Within DD-PBE0 on HSE06 geometries, Hf on Al's site next to Li on Al's site in wurtzite AlN (P63mc) (charge +1, spin 1, about Cs symmetry, nucleus: N with 3 Al at 1.89 to 1.91 Å and 1 Li at 2.14 Å, with the most spin, mean of 2 alike) is found to have an isotropic hyperfine parameter A_iso of ¹⁴N of 9.57 MHz, a ¹⁴N anisotropic hyperfine constant b (A∥ = a + 2b) of 17.8 MHz, a ¹⁴N nuclear quadrupole coupling constant of 5.69 MHz and an atomic spin population (Voronoi partitioning) of 0.759 electrons.